Computed values

formula & space group & functional & result \\
\hline
MnNBr3 & C2/m & r²SCAN+U+rVV10 shifted to the HSE06 gap & direct absorption at 589 nm 25 per μm \\
monoclinic TiNp$_2$Li$_3$S$_6$ & C2/m & r²SCAN shifted to the HSE06 gap & direct absorption at 589 nm 13 per μm \\
triclinic C$_{18}$H$_{10}$Cl$_2$N$_2$O$_2$ & P$\bar{1}$ & r²SCAN+rVV10 shifted to the HSE06 gap & direct absorption at 589 nm 11 per μm \\
PuS2Br2 & C2/m & r²SCAN+rVV10 shifted to the HSE06 gap & direct absorption at 589 nm 15 per μm \\
orthorhombic UPdKSe$_3$ & Cmcm & r²SCAN+rVV10 shifted to the HSE06 gap & direct absorption at 589 nm 20 per μm \\
triclinic Bi$_2$Se$_4$Cl$_7$ & P$\bar{1}$ & r²SCAN+rVV10 shifted to the HSE06 gap & direct absorption at 589 nm 6.0 per μm; efficiency of an ideal solar cell 0.5 μm thick by direct absorption 28.5 % \\
C32H26N2O4 & P-1 & r²SCAN+rVV10 shifted to the HSE06 gap & direct absorption at 589 nm 10 per μm \\
triclinic Mn$_3$O$_2$F$_4$ & P$\bar{1}$ & r²SCAN+U shifted to the HSE06 gap & direct absorption at 589 nm 21 per μm \\